First-principles data

scalar-relativistic PBE0 run on neutral Ta atom interacting with a neutral Pb atom in vacuum, energy: CM frame, scattering: classical, potential: repulsive part, state: lowest found (remark: not checked against measurements) finished: diffusion cross section at 100 eV = 5.95 Å², diffusion cross section at 300 eV = 3.89 Å², diffusion cross section at 1000 eV = 2.28 Å², diffusion cross section at 3000 eV = 1.33 Å²